DFT results

* La<sub>2</sub>CoNi<sub>2</sub> (C2/m): r2SCAN meta-GGA net magnetization 0.0 Bohr magnetons per atom
* Pa<sub>3</sub>NpN<sub>7</sub> (Cmcm): r2SCAN meta-GGA net magnetization 0.1 Bohr magnetons per atom
* C<sub>30</sub>H<sub>28</sub>Co<sub>2</sub>N<sub>6</sub>O<sub>10</sub> (P-1): r2SCAN+rVV10 net magnetization 0.0 Bohr magnetons per atom
* URuAsO (P4/nmm): r2SCAN meta-GGA net magnetization 0.0 Bohr magnetons per atom
* TlWBr<sub>3</sub>Cl<sub>3</sub> (Cm): r2SCAN+U+rVV10 net magnetization 0.0 Bohr magnetons per atom
* YFe<sub>3</sub>Si<sub>2</sub> (P6<sub>3</sub>/mmc): r2SCAN meta-GGA net magnetization 1.0 Bohr magnetons per atom
* C22H34MnN6O12 (P-1): r2SCAN+rVV10 net magnetization 0.1 Bohr magnetons per atom
* Eu<sub>2</sub>B<sub>5</sub>O<sub>9</sub>Br (Pnn2): r2SCAN meta-GGA net magnetization 0.8 Bohr magnetons per atom
* Y2Co12Si7 (P-6): r2SCAN meta-GGA net magnetization 0.2 Bohr magnetons per atom
* PuSeS (P2<sub>1</sub>/c): r2SCAN meta-GGA net magnetization 1.7 Bohr magnetons per atom
* Fe<sub>2</sub>Co<sub>8</sub>Rh (C2/m): r2SCAN meta-GGA net magnetization 1.9 Bohr magnetons per atom
* Na2TlFeO4 (P2/m): r2SCAN+U net magnetization 0.0 Bohr magnetons per atom
* AcCuPuO<sub>6</sub> (C2): r2SCAN+U net magnetization 0.0 Bohr magnetons per atom
* Ta<sub>6</sub>CoSn<sub>2</sub> (P-62m): r2SCAN meta-GGA net magnetization 0.0 Bohr magnetons per atom
* In<sub>2</sub>PaBr<sub>6</sub> (P2<sub>1</sub>/c): r2SCAN+rVV10 net magnetization 0.1 Bohr magnetons per atom
* Ta2FeRuAs2 (Pm): r2SCAN meta-GGA net magnetization 0.0 Bohr magnetons per atom
* Ce<sub>6</sub>PuCoTl<sub>2</sub> (Fm-3m): r2SCAN meta-GGA net magnetization 0.0 Bohr magnetons per atom
* Sr<sub>2</sub>CaAlO (P4/mmm): r2SCAN+rVV10 net magnetization 0.0 Bohr magnetons per atom
* MgFe<sub>6</sub>Ga<sub>6</sub> (Immm): r2SCAN meta-GGA net magnetization 0.0 Bohr magnetons per atom
* CaLa<sub>3</sub>Fe (Pm-3m): r2SCAN meta-GGA net magnetization 0.0 Bohr magnetons per atom
* Y2ZnGe (P21/m): r2SCAN meta-GGA net magnetization 0.2 Bohr magnetons per atom
* NaCu(CO<sub>3</sub>)<sub>2</sub> (R-3): r2SCAN meta-GGA net magnetization 0.2 Bohr magnetons per atom
* Mg<sub>2</sub>FeTeO<sub>6</sub> (P1): r2SCAN+U net magnetization 0.0 Bohr magnetons per atom
* K<sub>3</sub>Li<sub>2</sub>AlF<sub>9</sub> (P-3m1): r2SCAN meta-GGA net magnetization 0.1 Bohr magnetons per atom
* Y<sub>4</sub>ZrCu<sub>5</sub> (P4/mmm): r2SCAN meta-GGA net magnetization 0.1 Bohr magnetons per atom
* Zr2CoRu (Fm-3m): r2SCAN meta-GGA net magnetization 0.3 Bohr magnetons per atom
* Sr<sub>3</sub>Al<sub>2</sub>HfO<sub>9</sub> (P-3m1): r2SCAN meta-GGA net magnetization 0.1 Bohr magnetons per atom
* Eu2YbN2 (P-3m1): r2SCAN+rVV10 net magnetization 2.8 Bohr magnetons per atom
* Na2MnZr2Te6 (C2/m): r2SCAN+rVV10 net magnetization 0.0 Bohr magnetons per atom
* ZnMnF<sub>4</sub> (C2/c): r2SCAN+U net magnetization 0.0 Bohr magnetons per atom
* Pb<sub>2</sub>IrO<sub>6</sub> (Pnnm): r2SCAN meta-GGA net magnetization 0.0 Bohr magnetons per atom
* Ra<sub>2</sub>AgF<sub>6</sub> (Cmce): r2SCAN meta-GGA net magnetization 0.1 Bohr magnetons per atom